Calculated properties

formula; symmetry; functional; result; observed
V6C2N; P-3m1; DFT-r2SCAN; D(E_F) 0.44 per eV per atom; -
Ge2Te3; R-3m, no. 166; r2SCAN+rVV10; "CIELAB lightness L* 72; color coordinate a* 3; color parameter b* -12; CIELAB chroma C* 12"; -
Ti4PdBi; C2/m, no. 12; DFT-r2SCAN; E_f -0.25 eV atom⁻¹; -
La2Ni12Cu5; R-3m; DFT-r2SCAN; "magnetization 0.16 T; Fermi-level spin polarization -55 %"; -
orthorhombic HgO; -; r2SCAN+rVV10; compression modulus 52 GPa; bulk modulus 44 GPa
RuIr3O8; Immm, no. 71; DFT-r2SCAN; "shear modulus μ 108 GPa; Young's modulus of elasticity 287 GPa; ν 0.33; D_calc 10.6 g/cm^3; B 283 GPa; universal elastic anisotropy index 3.1"; -
Na2UO4; Cmmm, no. 65; DFT-r2SCAN; "electron density-of-states effective mass 21 mₑ; electron effective density of states (Nc) at 300 K 2.5e+21 cm⁻³; gap to the next-higher conduction band 0.17 eV; hole mass 5.3 mₑ; hole density-of-states effective mass 5.4 mₑ; N_V (300 K) 3.1e+20 cm⁻³"; -
Cs2NaRuCl6; P-3m1; r2SCAN+rVV10; "number of 5p electrons per cesium atom in filled states 6.0; Cs 5p-band center vs. VBM (occupied states) -7.62 eV; number of 4d electrons per ruthenium atom in filled states 6.6; Ru 4d-band center vs. VBM (occupied states) -2.35 eV; number of 3p electrons per chlorine atom in filled states 5.5; Cl 3p-band center vs. VBM (occupied states) -3.12 eV"; -
Rb6Mn2CrCl12; I4/mmm, no. 139; DFT-HSE06; computed bandgap 0.74 eV; -
La12Ni6Zn; Im-3, no. 204; DFT-r2SCAN; "small-sphere absorption in water over the 400–700 nm range 19 μm²/μm³; small-sphere absorption in water over the 700–1350 nm range 4.3 μm²/μm³"; -
Pt4Ga3Al; R3, no. 146; DFT-r2SCAN; "intensity reflection coefficient at 450 nm 52 %; intensity reflection coefficient at 550 nm 51 %; intensity reflection coefficient at 633 nm 47 %; intensity reflection coefficient at 650 nm 49 %"; -
minyulite (KAl2(PO4)2F·4H2O); -; DFT-HSE06; "computed direct gap E_g^dir 7.05 eV; computed band gap with SOC 7.05 eV"; -